Task: estimate the DFT (r2SCAN) result for the CsCl-type IrAl(110) / C11b WSi2(110) junction (stacking from bottom to top, 11:8 coincidence cell, strain ≤ 1.9%, close-packed rows rotated by 13° from one crystal to the next) (remark: this method missed its lab check; an idealized interface).
Answer: work of adhesion (WoA) at the bottom IrAl/top WSi2 interface 3.01 J/m²

Task: estimate the DFT (r2SCAN) result for the Ta(110)–Al(111) contact (bcc Ta, fcc Al) (stacking from bottom to top, 5:6 coincidence cell, strain ≤ 2.3%, close-packed rows rotated by 19° from one crystal to the next) (remark: this method missed its lab check; an idealized interface).
Answer: adhesion work of Al atop Ta 3.49 J/m²

Q: What does DFT (r2SCAN) give for the rock-salt TiN(001) / bcc Mo(110) junction (listed from the bottom up, matched at 5:7 surface cells, strained by up to 2.6%, each crystal's close-packed rows turned from the last one's by 9°) (remark: this method missed its lab check; an idealized interface)?
A: The work of adhesion W_ad of the TiN (lower)/Mo (upper) interface is 2.66 J/m².

Q: What does DFT (PBEsol) give for the B20 CoSi(001) / 4 atomic planes of rock-salt TiN(001) / B20 CoSi(001) junction (layers named in order from the bottom, domain matching 1:2:1 in surface cells, strain within 2.4%, close-packed rows offset in azimuth by 23° then 23° relative to the preceding layer) (remark: the same calculation in r2SCAN missed its lab check; an idealized interface)?
A: The W_ad between TiN and the overlying CoSi is 2.44 J/m².

Q: What does DFT (r2SCAN) give for the hcp Ru(0001) / 4 atomic planes of bcc Ta(110) / CsCl-type NiAl(110) junction (layers named in order from the bottom, domain matching 15:12:8 in surface cells, strain within 2.5%, close-packed rows offset in azimuth by 4° then 4° relative to the preceding layer) (remark: this method missed its lab check; an idealized interface)?
A: The work of adhesion (between the lower Ru and the Ta) is 5.28 J/m² and the W_ad of the Ta/upper NiAl interface is 3.62 J/m².

Task: estimate the RPBE result for fcc copper(110) / fcc rhodium(110) (stacking from bottom to top, 9:8 coincidence cell, strain ≤ 0.1%, close-packed rows rotated by 19° from one crystal to the next) (remark: the same calculation in r2SCAN missed its lab check; an idealized interface).
Answer: adhesion work of Rh atop Cu 2.41 J/m²

Q: What does DFT (r2SCAN) give for the fcc Cu(111) / Si-terminated fluorite CoSi2(111) junction (stacking from bottom to top, 7:3 coincidence cell, strain ≤ 1.4%, close-packed rows rotated by 11° from one crystal to the next) (remark: this method missed its lab check; an idealized interface)?
A: The W_a for CoSi2 over Cu is 2.64 J/m².

Task: estimate the RPBE result for the coincidence interface of Ru(0001) with Al-terminated α-Al2O3(0001) (domain-matched at 3:1 surface unit cells, 30° twist, Al2O3 carrying strains of -1.6% and -1.6%) (remark: the same calculation in r2SCAN missed its lab check; an idealized interface).
Answer: work of adhesion of the interface 0.85 J/m²

Task: estimate the DFT (PBEsol) result for the Al-terminated θ-CuAl2(110) / 4 atomic planes of bcc W(110) / Al-terminated θ-CuAl2(110) junction (layers named in order from the bottom, domain matching 4:11:4 in surface cells, strain within 3%, close-packed rows offset in azimuth by 14° then 14° relative to the preceding layer) (remark: the same calculation in r2SCAN missed its lab check; an idealized interface; a lower structure may exist).
Answer: W_ad of the W/upper CuAl2 interface 3.63 J/m²

Task: estimate the DFT (PBEsol) result for the Ir2Si-terminated MnP-type IrSi(101) / 4 atomic planes of hcp Ru(0001) / Ir2Si-terminated MnP-type IrSi(101) junction (listed from the bottom up, matched at 3:12:3 surface cells, strained by up to 2.8%, close-packed rows parallel, the two leads aligned) (remark: the same calculation in r2SCAN missed its lab check; an idealized interface; a lower structure may exist).
Answer: W_ad of the Ru/upper IrSi interface 4.14 J/m²

Q: What does DFT (PBEsol) give for the bcc Mo(110) / fluorite PtAl2(110) junction (listed from the bottom up, matched at 14:4 surface cells, strained by up to 2.5%, each crystal's close-packed rows turned from the last one's by 14°) (remark: the same calculation in r2SCAN missed its lab check; an idealized interface)?
A: The W_a for PtAl2 over Mo is 3.58 J/m².

Task: estimate the DFT (PBEsol) result for the W(110)–Al(111) contact (bcc W, fcc Al) (stacking from bottom to top, 14:15 coincidence cell, strain ≤ 1.6%, close-packed rows rotated by 11° from one crystal to the next) (remark: the same calculation in r2SCAN missed its lab check; an idealized interface).
Answer: adhesion work of Al atop W 4.15 J/m²

Task: estimate the DFT (r2SCAN) result for the coincidence interface of Rh(111) with Ti(0001) (16:13 lattice match, 13.9° rotation, strains of 1.6% and 1.6% in Ti) (remark: this method missed its lab check; an idealized interface).
Answer: work of adhesion of the interface 5.47 J/m²

Task: estimate the r2SCAN+rVV10 result for the coincidence interface of tetragonal WSi2(110) with Ta-terminated WC-type TaN(0001) (domain-matched at 4:9 surface unit cells, 0.2° twist, TaN carrying strains of 3.1% and 2.3%) (remark: the same calculation in r2SCAN missed its lab check; an idealized interface).
Answer: work of adhesion of the interface 5.36 J/m²

Q: What does RPBE give for the coherent interface of Rh(111) with Ru(0001) (matched at 1:1 surface cells, rotated by 0°, Ru strained by -0.6% and -0.6%) (remark: the same calculation in r2SCAN missed its lab check; an idealized interface)?
A: The work of adhesion of the interface is 4.24 J/m².

Q: What does RPBE give for a via-interface model of hcp Ru(0001) below and above 7 atomic planes of N-terminated rock-salt TaN(111) (layers named in order from the bottom, domain matching 4:3:4 in surface cells, strain within 0.3%, close-packed rows offset in azimuth by 30° then 30° relative to the preceding layer) (remark: the same calculation in r2SCAN missed its lab check; an idealized interface)?
A: The work of adhesion between the TaN and the upper Ru is 1.07 J/m².